Calculated properties

| Formula | Symmetry | Method | Magnetic moment per atom [μB per atom] |
|---|---|---|---|
| Cs2Ni2CoS4 | Fmmm | HSE | 0.11 |